Computed values

r²SCAN gives V_{Fe} (q = 0) (site 3 of 5) in B8 Co3 Fe5 (space group Pm) (32-atom supercell, elemental reference states) a formation energy of 1.49 eV.